{"compound": "Sn7Si5", "space_group": "P3m1", "system": "at 1.5 GPa", "method": "PBEsol", "DOS near EF (about ±0.4 eV) [states/eV per atom]": 0.202}
{"compound": "ZrNb5N6", "space_group": "R32", "system": "+4.5% biaxial strain in the (10-10) plane", "method": "LDA", "remark": "doubtful: the average over energy may be far from the value at the Fermi level itself, and can even change the other way", "DOS near EF (about ±0.4 eV) [states/eV per atom]": 0.298}
{"compound": "Al₂In₄Sb₂PN₃", "space_group": "Pm, no. 6", "method": "PBE", "remark": "doubtful", "DOS near EF (about ±0.4 eV) [states/eV per atom]": 0.145}
{"compound": "Al₃Ga₃N₃As₂P", "space_group": "P31m, no. 157", "system": "under biaxial strain of -3.6% in the (0001) plane, other dimensions fixed", "method": "WC", "DOS near EF (about ±0.4 eV) [states/eV per atom]": 0.140}
{"compound": "Ga₃Al₃N₄As₂", "space_group": "P3m1, no. 156", "method": "r2SCAN", "DOS near EF (about ±0.4 eV) [states/eV per atom]": 0.113}
{"compound": "h-FeLuO₃", "space_group": "P6₃cm, no. 185", "system": "-1.6% [0001] uniaxial strain", "method": "PBE", "remark": "doubtful", "DOS near EF (about ±0.4 eV) [states/eV per atom]": 0.522, "near-EF spin polarization [%]": -12.01}
{"compound": "intermetallic Co₃Ag₂Cu", "space_group": "P3m1, no. 156", "method": "PBE", "DOS near EF (about ±0.4 eV) [states/eV per atom]": 0.817, "near-EF spin polarization [%]": -59.73, "largest local spin magnetic moment μ_spin [μB]": 1.737}
{"compound": "ZrTe₂ (zirconium telluride)", "space_group": "Cmce, no. 64", "method": "LDA", "DOS near EF (about ±0.4 eV) [states/eV per atom]": 0.338}
{"compound": "Ti₃MoSi₈ (titanium molybdenum silicide)", "space_group": "C222, no. 21", "system": "-0.5% biaxial strain parallel to (001)", "method": "PBEsol", "DOS near EF (about ±0.4 eV) [states/eV per atom]": 0.321, "E(ε) − E(0) [meV atom⁻¹]": 0.909, "mean biaxial stress (tension positive) [GPa]": -1.873}
{"compound": "CdO", "space_group": "P3221", "system": "on the lattice of HgO", "method": "r2SCAN+D3(BJ)", "remark": "doubtful", "DOS near EF (about ±0.4 eV) [states/eV per atom]": 0.026}
{"compound": "PbSi₃C₃Sn", "space_group": "P3m1, no. 156", "system": "constrained to the GeSi₃C₃Sn lattice", "method": "rev-vdW-DF2", "DOS near EF (about ±0.4 eV) [states/eV per atom]": 0.231}
{"compound": "intermetallic TiNb₂MoCo₈", "space_group": "P4̄m2, no. 115", "system": "+2% biaxial strain parallel to (100)", "method": "PBE", "DOS near EF (about ±0.4 eV) [states/eV per atom]": 1.591, "near-EF spin polarization [%]": -16.19, "largest local spin magnetic moment μ_spin [μB]": 0.813, "mean biaxial stress (tension positive) [GPa]": 6.708}
{"compound": "HfRu2IrO8", "space_group": "C2/m", "system": "+2.4% uniaxial strain along [100], other dimensions held", "method": "PBE", "DOS near EF (about ±0.4 eV) [states/eV per atom]": 0.673, "E(ε) − E(0) [meV atom⁻¹]": 5.152, "uniaxial stress (+ tensile, − compressive) [GPa]": 6.414}
{"compound": "intermetallic Hf₄AgZnAl₆", "space_group": "C2/m, no. 12", "system": "+3% [010]/[100] shear strain", "method": "PBEsol", "DOS near EF (about ±0.4 eV) [states/eV per atom]": 0.561, "E(ε) − E(0) [meV atom⁻¹]": 4.192, "shear component of the stress tensor [GPa]": 2.662}
{"compound": "Zr3Si", "space_group": "P42/n", "method": "LDA", "DOS near EF (about ±0.4 eV) [states/eV per atom]": 1.014}
{"compound": "Mo2SeTe3", "space_group": "Pm", "system": "+2% biaxial strain in the (001) plane", "method": "MS2", "DOS near EF (about ±0.4 eV) [states/eV per atom]": 0.356}
{"compound": "intermetallic Pt₅Al₃", "space_group": "Pbam, no. 55", "method": "r2SCAN+rVV10", "DOS near EF (about ±0.4 eV) [states/eV per atom]": 0.260}
{"compound": "intermetallic MnFe₂Pt₂Ni₇", "space_group": "Pmmm, no. 47", "system": "uniaxially strained by +2% along [001], zero transverse strain", "method": "PBE", "DOS near EF (about ±0.4 eV) [states/eV per atom]": 0.881, "near-EF spin polarization [%]": -38.17, "largest local spin magnetic moment μ_spin [μB]": 3.558, "E(ε) − E(0) [meV atom⁻¹]": 3.981, "uniaxial stress (+ tensile, − compressive) [GPa]": 5.118}
{"compound": "HfNbO₄ (hafnium niobium oxide)", "space_group": "P2₁/c, no. 14", "method": "AM05", "remark": "doubtful", "DOS near EF (about ±0.4 eV) [states/eV per atom]": 0.526}
{"compound": "Pd₄Se₃S₅", "space_group": "R3, no. 146", "system": "under biaxial strain of +1.6% in the (0001) plane, other dimensions fixed", "method": "MS2", "DOS near EF (about ±0.4 eV) [states/eV per atom]": 0.595}
{"compound": "HfTi₅Si₆ (hafnium titanium silicide)", "space_group": "Pmmm, no. 47", "method": "WC", "DOS near EF (about ±0.4 eV) [states/eV per atom]": 0.600}
{"compound": "cubic Ti₂C", "system": "+0.8% biaxial strain parallel to (110)", "method": "PW91", "DOS near EF (about ±0.4 eV) [states/eV per atom]": 0.539}
{"compound": "TaNbB₂ (tantalum niobium boride)", "space_group": "P2₁/m, no. 11", "system": "P21/m chemical order, 60% hetero-pairs", "method": "PBE", "DOS near EF (about ±0.4 eV) [states/eV per atom]": 0.218}
{"compound": "WMo₂SnSe₈ (tungsten molybdenum tin selenide)", "space_group": "P6̄m2, no. 187", "method": "PBEsol", "DOS near EF (about ±0.4 eV) [states/eV per atom]": 0.194}
{"compound": "NbW2MoSe8", "space_group": "Pmm2", "system": "-1.2% uniaxial strain along [001]", "method": "GFN1-xTB (tight binding)", "remark": "doubtful: the average over energy may be far from the value at the Fermi level itself, and can even change the other way", "DOS near EF (about ±0.4 eV) [states/eV per atom]": 0.308}
{"compound": "Ag₇Cu₅Sn₃Sb (silver copper tin antimonide)", "space_group": "Pmm2, no. 25", "system": "+2.25% [001]/[010] shear strain", "method": "PBE", "DOS near EF (about ±0.4 eV) [states/eV per atom]": 0.268, "E(ε) − E(0) [meV atom⁻¹]": 0.329, "shear component of the stress tensor [GPa]": 0.301}
{"compound": "VS₂ (vanadium sulfide)", "space_group": "Pbcn, no. 60", "method": "r2SCAN", "DOS near EF (about ±0.4 eV) [states/eV per atom]": 0.619}
{"compound": "SnMoSe₄ (tin molybdenum selenide)", "space_group": "P3̄m1, no. 164", "method": "RPBE", "DOS near EF (about ±0.4 eV) [states/eV per atom]": 0.272}
{"compound": "Ti2TaRh6Pt3", "space_group": "Pmm2", "method": "LDA", "DOS near EF (about ±0.4 eV) [states/eV per atom]": 0.575}
{"compound": "NbW₂MoS₈ (niobium tungsten molybdenum sulfide)", "space_group": "P3m1, no. 156", "system": "+2% biaxial strain parallel to (0001)", "method": "PBE+D3(BJ)", "remark": "doubtful", "DOS near EF (about ±0.4 eV) [states/eV per atom]": 0.190}
{"compound": "La₅Sb₃ (lanthanum antimonide)", "space_group": "P6₃/mcm, no. 193", "method": "PBE", "DOS near EF (about ±0.4 eV) [states/eV per atom]": 1.044}
{"compound": "HfZrN₂ (hafnium zirconium nitride)", "space_group": "Fdd2, no. 43", "method": "PBE", "DOS near EF (about ±0.4 eV) [states/eV per atom]": 0.254}